First-principles data

compound  system  theory  remark  result
Al at the Σ9 symmetric tilt GB in bcc Mo with boundary plane (114) and tilt axis [1-10]  Mo-site substitution, solute areal density 4.75 nm⁻²  PBEsol + Landauer transport  the same calculation in r2SCAN missed its lab check on pure metals' clean boundaries; may not be converged  additional specific resistance due to the solute 0.209 fΩ m²; area-normalized resistance 1.05 fΩ m²; average probability of electron reflection 57.0 %; Landauer conductance divided by cross-sectional area 0.5443 ×10¹⁵ S/m²
interstitial oxygen at an asymmetric 64° grain boundary in hexagonal close-packed ruthenium, boundary planes (8 -9 1 12)/(3 2 -5 -18)  MLFF-screened site, rank 116 out of 159 counting from the most stable, areal solute concentration 0.8 atoms/nm²  r²SCAN + Landauer transport  this method missed its lab check on pure metals' clean boundaries  additional specific resistance due to the solute 0.070 fΩ m²; area-normalized resistance 0.762 fΩ m²; mean probability of electron backscattering into the (8 -9 1 12) grain for incidence from that grain 55.9 %; mean probability of electron backscattering into the (3 2 -5 -18) grain for incidence from that grain 57.7 %; Landauer conductance divided by cross-sectional area 0.7458 ×10¹⁵ S/m²
B at the Σ9 (221)[1-10] symmetric tilt grain boundary in fcc Cu  interstitial, 2.61 solute atoms per nm²  r²SCAN + Landauer transport  this method missed its lab check on pure metals' clean boundaries; may not be converged  additional specific resistance due to the solute 0.010 fΩ m²; area-normalized resistance 0.260 fΩ m²; average probability of electron reflection 22.8 %; Landauer conductance divided by cross-sectional area 0.8792 ×10¹⁵ S/m²
CsCl-type NiAl Σ3 (112)[1-10] symmetric tilt boundary with W replacing Ni  4.98 solutes per nm² of boundary  PBEsol + Landauer transport  the same calculation in r2SCAN missed its lab check on pure metals' clean boundaries; may not be converged  additional specific resistance due to the solute 0.842 fΩ m²; area-normalized resistance 1.12 fΩ m²; average probability of electron reflection 54.1 %; Landauer conductance divided by cross-sectional area 0.4820 ×10¹⁵ S/m²
substitutional P (Ni site) at the (110) twin boundary of NiSi in the MnP structure  1.47 solutes per nm² of boundary  PBEsol + Landauer transport  the same calculation in r2SCAN missed its lab check on pure metals' clean boundaries; may not be converged  additional specific resistance due to the solute 0.46 fΩ m²; area-normalized resistance 1.61 fΩ m²; average probability of electron reflection 49.8 %; Landauer conductance divided by cross-sectional area 0.3100 ×10¹⁵ S/m²
magnesium incorporated on the ruthenium sublattice at the Σ5 (310) symmetric tilt grain boundary about [001] in CsCl-type RuAl  1.18 solutes per nm² of boundary  r²SCAN + Landauer transport  this method missed its lab check on pure metals' clean boundaries; may not be converged  additional specific resistance due to the solute -0.17 fΩ m²; area-normalized resistance 2.22 fΩ m²; average probability of electron reflection 74.4 %; Landauer conductance divided by cross-sectional area 0.3350 ×10¹⁵ S/m²
P substituting for Al at the Σ3 (112)[1-10] symmetric tilt grain boundary in L12 Al3Sc  1.22 solutes per nm² of boundary  r²SCAN + Landauer transport  this method missed its lab check on pure metals' clean boundaries; may not be converged  additional specific resistance due to the solute -0.010 fΩ m²; area-normalized resistance 1.77 fΩ m²; average probability of electron reflection 49.8 %; Landauer conductance divided by cross-sectional area 0.2820 ×10¹⁵ S/m²